First-principles data

Calculations on a neutral Ti-on-In antisite in Hf2TiInC [P4/mmm] (30-atom cell, from the pure elements) with GGA-PBEsol yield a defect formation energy of 0.97 eV.

Calculations on the intermetallic CaPtZn$_{3}$ (110) surface [Cmcm, No. 63] (film 20.5 angstroms in thickness) with r2SCAN+SOC yield a WF of 3.97 eV.

With HSE, we obtain for TaWGe$_{2}$Si$_{2}$ [P4/mmm, No. 123] a D(E) averaged from about 0.4 eV below to about 0.4 eV above E$_{F}$ of 0.191 states/eV per atom.

With GGA-PBEsol, we obtain for the intermetallic TiCo$_{5}$ (100) surface [Cmmm, No. 65] (film 5.2 angstroms in thickness) (remark: doubtful) a net spin moment of 1.07 μB per atom.

With GGA-PBEsol, we obtain for tetragonal TbIr2Ge2 [P4/nmm] a D(E) averaged from about 0.2 eV below to about 0.2 eV above E$_{F}$ of 1.811 states/eV per atom, a spin polarization near the Fermi level of -72.16 % and a maximum local spin moment of 5.881 μ_B.

With r2SCAN+D3(BJ), we obtain for PdTa$_{2}$S$_{4}$Te$_{2}$ [C2/m, No. 12] a D(E) averaged from about 0.4 eV below to about 0.4 eV above E$_{F}$ of 0.194 states/eV per atom.

With SevenNet-0 (machine-learned potential), we obtain for a neutral Rh-on-Ni antisite in YRhNiB2C [I-4m2] (30-atom cell, from the pure elements) a defect formation energy of -0.31 eV.

Calculations on Li$_{2}$AgAsSe$_{4}$ [I$\bar{4}$2m, No. 121] with GGA-PBEsol yield a volume per atom of 23.5 Å³/atom.